Computed values

We ran PET-OMat-S (machine-learned potential) on orthorhombic Co<sub>3</sub>Pt<sub>2</sub>Ni<sub>3</sub> in Pmmm and found that its atomic volume is 12.2 Å^3/atom.